Simulation summary

Formula; Case; Theory; Remark; Correlation energy U including structural relaxation [eV]
O_i defect in amorphous In-Ga-Zn oxide, cation ratio In:Ga:Zn = 2:1:3; at a site where it rests at charge 0 as a peroxide ion, with O bonded to In at 2.15 Å, In at 2.27 Å, and O bonded to Zn at 1.93 Å, Zn at 2.07 Å; HISS; "a learned potential made the glass; not checked against measurements, and a related check on crystals missed; a single hole may be bound too weakly; one site in one model"; -1.14
substitutional nitrogen impurity (N_O) in amorphous InGaZnO4; host O site with Ga/In/Zn/Zn neighbours originally at 1.86/2.17/2.18/2.19 Å; HSE06 hybrid DFT; "a learned potential made the glass; not checked against measurements, and a related check on crystals missed; a single hole may be bound too weakly; one site in one model"; -0.28